Crystal	System	Method	Remark	Nearest-neighbour Co_ads–Si_surf distance [angstrom]	Shortest adsorbate-surface Co-Co bond length [angstrom]	Nearest-neighbour C_ads–Co_surf distance [angstrom]	Nearest-neighbour C_ads–Si_surf distance [angstrom]	Nearest-neighbour O_ads–Si_surf distance [angstrom]	Largest Co-C bond length inside the adsorbate [angstrom]
Co(CO)<sub>4</sub> adsorbed on the CH<sub>3</sub>-precovered Si-terminated CoSi<sub>2</sub>(111) surface (5.4 CH<sub>3</sub>/nm²)	slab area 1.12 × 10⁻¹⁴ cm² per cell	rev-vdW-DF2	the surface itself rearranges	2.49	2.70	1.80	2.16	1.85	1.87